{"compound": "a-InGaO (In:Ga = 2:1)", "system": "In atom (bonded to 5 O at 2.03 to 2.22 Å), non-defective cell, melt-quench realization 6", "method": "DFT (r2SCAN)", "remark": "such values missed their lab check, which had only other elements; a learned potential made the glass", "quadrupole coupling C_Q of ¹¹⁵In [MHz]": -205, "field-gradient asymmetry η": 0.81}
{"compound": "amorphous In-Zn oxide (In:Zn = 5:1)", "system": "In atom (bonded to 5 O at 2.07 to 2.20 Å), defect-free, quenched sample 3", "method": "DFT (r2SCAN)", "remark": "such values missed their lab check, which had only other elements; a learned potential made the glass; the sign means little, as η is near 1", "quadrupole coupling C_Q of ¹¹⁵In [MHz]": -130, "field-gradient asymmetry η": 0.90}
{"compound": "a-InZnO (In:Zn = 2:1)", "system": "In atom (bonded to 5 O; 3.25 Å from the defect) at an O vacancy (charge +2; the missing O was bonded to 3 In and 1 Zn; nearest metals In at 2.3 Å, In at 2.3 Å, In at 2.6 Å, Zn at 2.7 Å and In at 3.3 Å)", "method": "HSE06 on r2SCAN geometries", "remark": "such values missed their lab check, which had only other elements; a learned potential made the glass; includes a lasting rearrangement of the glass", "quadrupole coupling C_Q of ¹¹⁵In [MHz]": 187}
{"compound": "amorphous In-Ga-Zn-O (In:Ga:Zn = 2:1:3)", "system": "In atom (bonded to 6 O; 3.75 Å from the defect) at interstitial H (charge -1; as a hydroxyl; nearest metals Zn at 2.3 Å, Zn at 2.4 Å, Zn at 2.5 Å, Zn at 2.6 Å and In at 2.8 Å)", "method": "LAK on r2SCAN geometries", "remark": "such values missed their lab check, which had only other elements; a learned potential made the glass; metals trap two of the electrons, and in HSE06 such forms are almost never as stable as charge +1; includes a lasting rearrangement of the glass", "quadrupole coupling C_Q of ¹¹⁵In [MHz]": -151}
{"compound": "amorphous In2O3", "system": "In atom (bonded to 5 O; to 6 O without the defect; 2.88 Å from the defect) at interstitial H (charge -1; as H on metal; nearest metals In at 1.9 Å, In at 2.1 Å, In at 2.9 Å, In at 3.3 Å and In at 3.4 Å)", "method": "DFT (r2SCAN)", "remark": "such values missed their lab check, which had only other elements; a learned potential made the glass; usually not the lowest form at this charge", "quadrupole coupling C_Q of ¹¹⁵In [MHz]": -181, "field-gradient asymmetry η": 0.45}
{"compound": "amorphous InGaZnO4", "system": "In atom (bonded to 5 O; 3.80 Å from the defect) at interstitial H (charge +1; as a hydroxyl; nearest metals Ga at 2.5 Å, Ga at 2.5 Å, In at 2.8 Å, In at 2.8 Å and Ga at 3.2 Å)", "method": "LAK on r2SCAN geometries", "remark": "such values missed their lab check, which had only other elements; a learned potential made the glass; includes a lasting rearrangement of the glass; the sign means little, as η is near 1", "quadrupole coupling C_Q of ¹¹⁵In [MHz]": -128}
{"compound": "a-InGaO (In:Ga = 1:2)", "system": "In atom (with a share of the trapped electrons; neighbours O at 2.13, 2.27, 2.31, 2.46 and 2.53 Å; nearest metal Ga at 2.64 Å; 1.68 Å from the defect) at an O vacancy (charge 0; the missing O was bonded to 2 In and 1 Ga; nearest metals Ga at 1.6 Å, In at 1.7 Å, In at 2.7 Å, In at 2.9 Å and Ga at 3.4 Å)", "method": "DFT (r2SCAN)", "remark": "such values missed their lab check, which had only other elements; a learned potential made the glass", "quadrupole coupling C_Q of ¹¹⁵In [MHz]": -386, "field-gradient asymmetry η": 0.55}
{"compound": "amorphous In-Ga-Zn-O (In:Ga:Zn = 10:1:1)", "system": "In atom (bonded to 6 O; 3.50 Å from the defect) at interstitial H (charge -1; as H on metal; nearest metals In at 1.9 Å, In at 2.1 Å, Ga at 2.3 Å, Ga at 2.6 Å and In at 2.8 Å)", "method": "DFT (r2SCAN)", "remark": "such values missed their lab check, which had only other elements; a learned potential made the glass; usually not the lowest form at this charge", "quadrupole coupling C_Q of ¹¹⁵In [MHz]": 111, "field-gradient asymmetry η": 0.63}
{"compound": "a-InGaO (In:Ga = 1:1)", "system": "In atom (bonded to 6 O; 2.80 Å from the defect) at an O vacancy with one H 3.2 Å away (charge -1; as H on metal; the missing O was bonded to 3 In and 1 Ga; the metals nearest to the vacant site are Ga at 1.7 Å, In at 1.8 Å, In at 2.5 Å, Ga at 3.6 Å and Ga at 3.7 Å)", "method": "LAK on r2SCAN geometries", "remark": "such values missed their lab check, which had only other elements; a learned potential made the glass; metals trap two of the electrons, and in HSE06 such forms are almost never as stable as charge +1", "quadrupole coupling C_Q of ¹¹⁵In [MHz]": -176}
{"compound": "amorphous In-Ga-Zn oxide (In:Ga:Zn = 3:2:1)", "system": "In atom (bonded to 5 O; 3.84 Å from the defect) at an O vacancy holding one H (charge +1; as H on metal; the missing O was bonded to 1 In, 2 Ga and 1 Zn; nearest metals Ga at 1.8 Å, In at 2.0 Å, Ga at 2.6 Å, Zn at 3.1 Å and Ga at 3.2 Å)", "method": "DFT (r2SCAN)", "remark": "such values missed their lab check, which had only other elements; a learned potential made the glass", "quadrupole coupling C_Q of ¹¹⁵In [MHz]": -228, "field-gradient asymmetry η": 0.61}